According to DFT (PBE), the neutral O vacancy (site 2 of 2) in ordered Sr0.5Ca0.5TiO3 (I-42m, No. 121) (supercell size: 40 atoms) (remark: doubtful: the moment doesn't fit the electron count, so bands are partly filled on this k-mesh) has a M_tot per cell of 0.529 μB and a maximum local spin moment of 0.044 μB.

According to DFT-LDA, the neutral Ga vacancy (site 3 of 4) in ordered GaSe0.75S0.25 (P3m1, No. 156) ((0001)-oriented, in-plane biaxial strain of -2.4%, supercell size 32 atoms) (remark: doubtful: the moment doesn't fit the electron count, so bands are partly filled on this k-mesh) has a M_tot per cell of 0.557 μB and a maximum local spin moment of 0.115 μB.

According to rev-vdW-DF2, S substituting for P in CdPSe3 (R-3) (12.5% S) (remark: doubtful: the moment doesn't fit the electron count, so bands are partly filled on this k-mesh) has a M_tot per cell of 0.749 μB and a maximum local spin moment of 0.114 μB.

At the DFT (PBE) level, the neutral Si vacancy (site 1 of 2) in ordered Hf0.5Zr0.5SiO4 (I-4m2, No. 119) (supercell size: 36 atoms) shows a M_tot per cell of 4 μB and a maximum local spin moment of 0.693 μB.

According to rVV10, a Sb dopant on a Te site (site 4 of 7) in ordered W0.25Mo0.75Se0.25Te1.75 (P3m1, No. 156) (dopant: Sb, 14.3%) (remark: doubtful) has a M_tot per cell of 0.337 μB and a maximum local spin moment of 0.200 μB.

At the DFT-LDA level, Sb substituting for Pb in rock-salt PbTe (Fm-3m) (25% Sb) (remark: doubtful) shows a M_tot per cell of 0.001 μB and a maximum local spin moment of 0.000 μB.

At the HSEsol level, the neutral H interstitial in ScInAlN3 (P3m1, No. 156) (supercell size: 24 atoms) (remark: doubtful) shows a M_tot per cell of 0.000 μB and a maximum local spin moment of 0.000 μB.

According to DFT (PBEsol), a N dopant on an O site in bismuth oxyselenide (I4/mmm, No. 139) (substitution level 1/10) has a M_tot per cell of 1 μB and a maximum local spin moment of 0.130 μB.

According to DFT (PBEsol), Al substituting for Ge (4-fold site) in Sn3Ge3N8 (R-3m) (1 in 6) (remark: doubtful) has a M_tot per cell of 0.906 μB.

According to PBE+D3(BJ), a neutral Mo vacancy (site 2 of 2) in WMo3S8 (Imm2) (24-atom cell) (remark: doubtful: the moment doesn't fit the electron count, so bands are partly filled on this k-mesh) has a M_tot per cell of 0.979 μB and a maximum local spin moment of 0.240 μB.

According to DFT (PBEsol), a neutral Al-on-As antisite defect in ordered AlP0.5As0.5 (P-4m2, No. 115) (supercell size: 32 atoms) (remark: doubtful: the moment doesn't fit the electron count, so bands are partly filled on this k-mesh) has a M_tot per cell of 1.663 μB and a maximum local spin moment of 0.167 μB.

According to PBE0, an O dopant on a P site in boron monophosphide (R3m, No. 160) (substitution level 1/25) has a M_tot per cell of 1 μB and a maximum local spin moment of 0.062 μB.

According to DFT (PBE), a neutral Ti-on-Pb antisite defect in PbTiO2S (P4mm, No. 99) (supercell size: 30 atoms) has a M_tot per cell of 1.999 μB and a maximum local spin moment of 0.613 μB.

At the DFT-LDA level, the neutral Sn vacancy in cesium hexachlorostannate(IV) (Fm-3m, No. 225) (supercell size: 36 atoms) shows a M_tot per cell of 4.002 μB.

According to DFT (r2SCAN), In substituting for Ge (site 3 of 4) in Ge2SiN4 (Pm) (1 in 12) (remark: doubtful: the moment doesn't fit the electron count, so bands are partly filled on this k-mesh) has a M_tot per cell of 0.858 μB and a maximum local spin moment of 0.199 μB.

According to DFT (PBE), the neutral Si vacancy in α-quartz silicon dioxide (supercell size: 27 atoms) has a M_tot per cell of 4 μB and a maximum local spin moment of 0.752 μB.

At the DFT (PBEsol) level, Cu substituting for Zn in wurtzite ZnO (P63mc) (1 in 18) (remark: doubtful) shows a M_tot per cell of 1.003 μB and a maximum local spin moment of 0.551 μB.

According to SCAN, a neutral H interstitial in CrF3 (R-3c) (32-atom cell) has a M_tot per cell of 25 μB and a maximum local spin moment of 3.043 μB.

At the DFT (PBEsol) level, the neutral Sb vacancy in GaBAsSb (R3m, No. 160) (supercell size: 28 atoms) (remark: doubtful) shows a M_tot per cell of 0.999 μB.

According to DFT-LDA, the neutral As vacancy (4-fold site) in CsRb4Ca2As3 (I4/mmm, No. 139) (supercell size: 30 atoms) (remark: doubtful: a missing or small moment may come from starting with too little spin, or none) has a M_tot per cell of 0.000 μB and a maximum local spin moment of 0.000 μB.

At the PW91 level, C substituting for N (site 3 of 4) in Mg2GeSiN4 (Pc) (1 in 16) shows a M_tot per cell of 1 μB and a maximum local spin moment of 0.667 μB.

According to revPBE, a Ge dopant on a Bi site (site 3 of 3) in Bi3AlO6 (R3, No. 146) (substitution level 1/9) has a M_tot per cell of 1 μB and a maximum local spin moment of 0.349 μB.

At the DFT (r2SCAN) level, a neutral Hg vacancy (site 2 of 3) in Cd3Hg3S2Se4 (P3m1) (36-atom cell) (remark: doubtful) shows a M_tot per cell of 0.441 μB and a maximum local spin moment of 0.068 μB.

At the DFT (r2SCAN) level, the neutral Zn vacancy in perovskite potassium trifluorozincate (supercell size: 35 atoms) shows a M_tot per cell of 2 μB and a maximum local spin moment of 0.122 μB.